Calculated properties

beta-MnO2 [P42/mnm] by r2SCAN+U -> magnetization M 0.00 Bohr magnetons per atom
K<sub>3</sub>CaHP<sub>2</sub>O<sub>8</sub> [C2/m, monoclinic] by HSE06+D3 -> magnetization M 0.00 Bohr magnetons per atom
Ba3SeO6 [R-3] by HSEsol -> magnetization M 0.00 Bohr magnetons per atom
tialite (aluminum titanate) by DFT-r2SCAN -> magnetization M 0.00 Bohr magnetons per atom
AcAs [Fm-3m, cubic] by r2SCAN+rVV10 -> magnetization M 0.00 Bohr magnetons per atom
Cu<sub>2</sub>Zn [P-3m1, trigonal] by rev-vdW-DF2 -> magnetization M 0.00 Bohr magnetons per atom
Ti5Si4 [P41212] by DFT-r2SCAN -> magnetization M 0.00 Bohr magnetons per atom
LaCuO<sub>3</sub> [R-3c, rhombohedral] by DFT-r2SCAN -> magnetization M 0.00 Bohr magnetons per atom